Calculated properties

[r2SCAN] HfPtSe4 [P-3m1]: density of electronic states g(E) within roughly 0.4 eV on either side of the Fermi level = 0.084 states/eV per atom
[LDA] NbMoS4 [P-6m2, #187], In-on-Nb substitution, 1 in every 4 substituted: density of electronic states g(E) within roughly 0.4 eV on either side of the Fermi level = 0.299 states/eV per atom
[r2SCAN] CoPtGeSi [Pm, #6]: density of electronic states g(E) within roughly 0.4 eV on either side of the Fermi level = 0.235 states/eV per atom
[LDA] C15 TaCo2 [Fd-3m], Pd substituting for Co, 1 in 16: density of electronic states g(E) within roughly 0.4 eV on either side of the Fermi level = 1.462 states/eV per atom, electron spin polarization in an energy window around EF = -4.02 %, net μ_spin per cell = 1.929 Bohr magnetons, maximum spin magnetic moment on a single atom = 0.143 Bohr magnetons